DFT results

The (11-21) surface of Sr3ZnNb2O9 in P-3m1 (ending in O (out of NbO2) over SrO, NbO (out of NbO2) and SrO, from the bulk band edges) was studied in r2SCAN, where its electron affinity χ equals 2.1 eV.